Computed values

- potassium bisulfide (No. 11): Boltzmann equation in r2SCAN average relative linewidth ⟨Γ/ω⟩ at room temperature from the r2SCAN phonon Boltzmann equation 44.59 %
- neodymium bismuth antimonide (Nd2BiSb) (No. 166): Meep, on r2SCAN WGP extinction ratio at 248 nm 29.0 dB, optical transmission through the wire-grid polarizer (WGP) at 248 nm 47 %
- Ge2K2O7Zr (No. 15): DFT-r2SCAN computed energy gap 4.8 eV
- N3PSn (No. 4), temperature: 300, mass of: Sn, mass: 28.1: Boltzmann equation in the hybrid HSE06, with Sn's mass set to 28.1 direction-averaged lattice thermal conductivity κ_lat at room temperature from the HSE06 phonon BTE with one element's atomic mass altered 21.18 W/m·K, phonon thermal conductivity κ_ph in the best heat-conducting direction at room temperature from HSE06 Boltzmann transport, with the mass of one atomic species altered 24.32 W/m·K, lattice thermal conductivity along the least conductive direction at room temperature (BTE, HSE06, atomic mass of one element changed) 19.49 W/m·K, HSE06 BTE anisotropy factor of κ_lat (max/min over directions) at room temperature with the mass of one atomic species changed 1.25, isotopically pure κ_lat at room temperature (orientational average, phonon BTE, HSE06, mass substitution on one element) 21.27 W/m·K, mean relative phonon linewidth at room temperature (BTE, HSE06, one element's mass changed) 0.96 %
- V-Ni compound V8Ni (No. 139), (301)-oriented surface, no spin: DFT-r2SCAN work function Φ 4.7 eV
- ClNSi (No. 29): optB86b-vdW formation energy from the elements -1.3 eV/atom
- lanthanum diarsenide (No. 14): DFT-r2SCAN formation energy from the elements -1.2 eV/atom
- Mg4TeSe2S (P63/mmc): r2SCAN+rVV10 mean atomic volume 21 Å³/atom